Computed values

At the r2SCAN meta-GGA level, HfZrCo4B4 (P4/mmm) shows a DOS at E_F with SOC of 0.32 per eV per atom and a cohesive energy with SOC of 6.11 eV atom⁻¹.
According to r²SCAN+rVV10, Ge2SbTe4 (C2/m) has a DOS at E_F with SOC of 0.37 per eV per atom.
According to r2SCAN meta-GGA, Pa₂AmO₆ (P3̄m1, #164) has a DOS at E_F with SOC of 0.82 per eV per atom.
According to r²SCAN+rVV10, CoNb₃Te₈ (P6̄m2, #187) has a DOS at E_F with SOC of 0.53 per eV per atom.
According to r2SCAN meta-GGA, La₄IrAg₃ (P4/mmm, #123) has a DOS at E_F with SOC of 0.84 per eV per atom.
At the r2SCAN meta-GGA level, Y₂Ir₅Ga₄ (Fmmm, #69) shows a DOS at E_F with SOC of 0.55 per eV per atom.
At the r2SCAN meta-GGA level, HfNbAl (Imma, #74) shows a DOS at E_F with SOC of 0.89 per eV per atom and a cohesive energy with SOC of 5.63 eV atom⁻¹.
According to r2SCAN meta-GGA, CaAu₃In₂ (P6/mmm, #191) has a DOS at E_F with SOC of 0.28 per eV per atom.